| formula | space group | case | functional | remark | result |
|---|---|---|---|---|---|
| trigonal SnInSrH | No. 156 | - | PBE0+SOC | - | volume per atom 24.7 Å^3/atom |
| BaCaBO3F | P-6 | - | DFT-r2SCAN | - | E_form -3.30 eV per atom |
| orthorhombic SnNi2La2 | No. 71 | - | DFT-HSE06 | - | frequency of the lowest Γ-point optical mode (negative values denote imaginary frequencies) 84.51 cm⁻¹ |
| monoclinic Al2Ti5 | No. 12 | 6 GPa | DFT-HSE06 | - | theoretical electronic band gap 0.00 eV |
| stannite CdCu2SiTe4 | No. 121 | - | PET-OMAD-S+D3(BJ) (machine-learned potential) | without LO-TO splitting | maximum zone-center phonon frequency (no LO-TO splitting) 364 cm⁻¹ |
| rhombohedral Cd4MgS2Se3 | No. 160 | - | PET-MAD-S 1.6+D3(BJ) (machine-learned potential) | without LO-TO splitting | maximum zone-center phonon frequency (no LO-TO splitting) 332 cm⁻¹ |
| monoclinic SnPb2MgSe4 | No. 12 | - | DFT-r2SCAN | - | frequency of the lowest Γ-point optical mode (negative values denote imaginary frequencies) 45.91 cm⁻¹ |
| Rb2AgZrOF5 | I4mm | - | r2SCAN+D3(BJ)-ATM | - | volume per atom 17.8 Å^3/atom |